DFT results

crystal  system  theory  remark  energy per metal atom referenced to the bulk phase of the metal [eV]  mean adsorption energy per atom relative to free atoms (positive = exothermic) [eV]
2-atom Mo nanocluster on the Si(100)-(2×1) surface whose dimer atoms are each terminated by one Cl  lowest form found, including any reaction with the surface  GGA-PBEsol  the same calculation in r2SCAN+rVV10 missed its lab check; may include a change of the surface itself; it reacts with the surface, and a lower structure may well be missing  2.01  5.11
2-atom Ir cluster on α-cristobalite SiO2(101) at 4.9 F nm⁻²  lowest form found, unreacted with the surface  rev-vdW-DF2  the same calculation in r2SCAN+rVV10 missed its lab check; rests on an intact structure that is metastable against reacting with the surface  5.00  2.70